First-principles data

CoZn3 (P42/mnm) by PBE -> magnetization M 0.02 μ_B/atom
La3Ti3Al2C2 (P4mm) by PBE -> D(E) averaged from about 0.2 eV below to about 0.2 eV above E_F 0.785 states/eV per atom
Ta3Mo2CrN6 (P3m1), +0.5% isotropic strain within the (0001) plane by r²SCAN -> D(E) averaged from about 0.4 eV below to about 0.4 eV above E_F 0.426 states/eV per atom
Co2PtSi6 (Immm) by LDA -> formation energy -0.58 eV atom⁻¹
YScTa2Ga4As4 (C222), -1% uniaxial strain parallel to [100] by PBEsol -> cell length a 8.744 Å, b-axis lattice constant 9.067 Å, c 5.163 Å, density ρ 8.716 g/cm³, average distance from each atom to its closest neighbor 2.686 Å, minimum first-shell distance around Y 2.764 Å
TaHf2WO8 (Cmm2) by PBE (remark: doubtful: it includes the strain energy of another functional's geometry) -> formation energy -2.76 eV atom⁻¹
InAl5As6 (P3m1), [1-100], [11-20] shear strain component = +2.4% by PBEsol -> calculated band gap E_g 0.75 eV
ordered W0.5Mo0.5SSe (Pm), under biaxial strain of +3% in the (001) plane, other dimensions fixed by r2SCAN+D3(BJ) -> E_strained − E_unstrained 26.64 meV/atom, mean in-plane normal stress in the tension-positive convention 7.139 GPa